Calculated properties

With LAK + Landauer transport, we obtain for the (116)[1-10] symmetric tilt grain boundary in C11b WSi2 (remark: the same calculation in r2SCAN missed its lab check on pure metals' clean boundaries; sensitive to the cell, as the crystal has few channels) a specific resistance of 3.39 fΩ m², an electron reflection coefficient R (mean) of 32.9 % and a ballistic Landauer conductance per unit area of 0.09718 ×10¹⁵ S/m². With LDA + Landauer transport, we obtain for the Σ29 (520)[001] symmetric tilt grain boundary in fluorite CoSi2 (remark: the same calculation in r2SCAN missed its lab check on pure metals' clean boundaries; its magnetic state is unsure) a specific resistance of 2.01 fΩ m², an electron reflection coefficient R (mean) of 62.0 % and a ballistic Landauer conductance per unit area of 0.3081 ×10¹⁵ S/m². With PBEsol + Landauer transport, we obtain for the Σ17 (530)[001] symmetric tilt grain boundary in fcc Al (remark: the same calculation in r2SCAN missed its lab check) a specific resistance of 0.360 fΩ m², an electron reflection coefficient R (mean) of 34.7 % and a ballistic Landauer conductance per unit area of 0.9656 ×10¹⁵ S/m². With LAK + Landauer transport, we obtain for the N-terminated rock-salt TiN(111) / C54 TiSi2(001) junction (bottom layer first, surface-cell ratio 7:3, at most 2.3% strain, each crystal's close-packed direction rotated by 18° relative to that of the one below, lattice parameters ordered a < b < c) (remark: the same calculation in r2SCAN missed its lab check on sharp joins of pure metals; an idealized interface; a lower structure may exist) a specific resistance of 2.62 fΩ m², an average electron backscattering probability at the interface for incidence from the lower TiN of 80.7 %, a mean interface reflection probability for electrons from the upper TiSi2 of 53.7 % and a ballistic Landauer conductance per unit area of 0.2561 ×10¹⁵ S/m². With r2SCAN + Landauer transport, we obtain for the fcc Rh(111) / 7.1 B atoms per nm² / fcc Rh(111) junction (listed from the bottom up, close-packed rows parallel, the two leads twinned) (remark: this method missed its lab check on sharp joins of pure metals; an idealized interface; it has moments that may be an artifact) a specific resistance of 0.608 fΩ m², an electron reflection coefficient R (mean) of 56.9 % and a ballistic Landauer conductance per unit area of 0.9358 ×10¹⁵ S/m². With PBEsol + Landauer transport, we obtain for the bcc Mo(110) / Mo-terminated W5Si3-type Mo5Si3(110) junction (bottom-up sequence, lattice matching 18:4 (surface cells), largest strain 1.8%, in-plane rotation of close-packed rows 7° per successive crystal) (remark: the same calculation in r2SCAN missed its lab check on sharp joins of pure metals; an idealized interface; may not be converged) a specific resistance of 2.57 fΩ m², a mean electron reflectivity seen from the lower Mo of 79.0 %, a mean interface reflection probability for electrons from the upper Mo5Si3 of 48.4 % and a ballistic Landauer conductance per unit area of 0.2475 ×10¹⁵ S/m². With PBEsol + Landauer transport, we obtain for the Σ3 (110)/(114)[1-10] asymmetric tilt grain boundary in CsCl-type RhAl (remark: the same calculation in r2SCAN missed its lab check on pure metals' clean boundaries) a specific resistance of 4.13 fΩ m², a mean probability of electron backscattering into the (110) grain for incidence from that grain of 63.0 %, a mean probability of electron backscattering into the (114) grain for incidence from that grain of 66.1 % and a ballistic Landauer conductance per unit area of 0.1562 ×10¹⁵ S/m². Calculations on the [1-10] Σ3 asymmetric tilt GB of face-centered cubic Au, boundary plane (441)/(225) with PBEsol + Landauer transport (remark: the same calculation in r2SCAN missed its lab check) yield a specific resistance of 0.120 fΩ m², a mean probability of electron backscattering into the (441) grain for incidence from that grain of 10.6 %, a mean probability of electron backscattering into the (225) grain for incidence from that grain of 8.61 % and a ballistic Landauer conductance per unit area of 0.7976 ×10¹⁵ S/m².